TiNbAl<sub>4</sub> (Amm2) | PBEsol+SOC (remark: doubtful: it includes the strain energy of another functional's geometry) | formation energy: -0.34 eV/atom
MoSi2C3 (P3m1) | TPSS | formation energy: 0.05 eV/atom
CuGaCl<sub>4</sub> (P2/m) | PET-OMat-S (machine-learned potential) (remark: doubtful: it includes the strain energy of another functional's geometry) | formation energy: -0.95 eV/atom
W<sub>2</sub>TiVS<sub>8</sub> (Cmm2) | r²SCAN | formation energy: -0.81 eV/atom
AuCuSn<sub>2</sub> (P-3m1) | RPBE (remark: doubtful: it includes the strain energy of another functional's geometry) | formation energy: -0.06 eV/atom
Mn<sub>3</sub>NiN (P4/mmm) | PET-OMat-S (machine-learned potential) | formation energy: -0.12 eV/atom
AuZn3 (R-3m) | GGA-PBE | formation energy: -0.05 eV/atom [experiment: AuZn3 (Pm-3n): formation enthalpy -93.8 kJ/mol (298 K)]
Ag<sub>6</sub>SiSb (Pmm2) | DFT-LDA (remark: doubtful: it includes the strain energy of another functional's geometry) | formation energy: 0.10 eV/atom
PtMoSe<sub>2</sub>Te<sub>2</sub> (P3m1) | GGA-PBEsol (remark: doubtful: it includes the strain energy of another functional's geometry) | formation energy: -0.13 eV/atom
Ga5AlAs6 (Cm) | GGA-PBE | formation energy: -0.37 eV/atom
PbGeSi<sub>6</sub> (P3m1) | GGA-PBEsol (remark: doubtful: it includes the strain energy of another functional's geometry) | formation energy: 0.20 eV/atom
WMoO<sub>6</sub> (P4/mmm) | GGA-PBE | formation energy: -1.98 eV/atom
Cu2PF (R-3m) | GGA-PBEsol | formation energy: -0.49 eV/atom
W<sub>2</sub>MoO<sub>9</sub> (Cmmm) | r²SCAN (remark: doubtful: it includes the strain energy of another functional's geometry) | formation energy: -2.18 eV/atom
CaTiMoO<sub>6</sub> (P312) | GGA-PBEsol | formation energy: -2.68 eV/atom
K<sub>3</sub>MnGe<sub>2</sub>O<sub>7</sub> (C2/c) | PBE+U | formation energy: -2.08 eV/atom